Simulation summary

Pd2SeS3 [P1]
functional: r²SCAN+rVV10
enthalpy of formation: -0.3 eV per atom

FeCoPt [P-3m1]
functional: DFT (r2SCAN)
enthalpy of formation: -0.1 eV per atom

Li3Zr5N7 [P3m1]
functional: DFT (r2SCAN)
enthalpy of formation: -1.6 eV per atom

K2B3H11 [Cm]
functional: DFT-PBE
enthalpy of formation: -0.3 eV per atom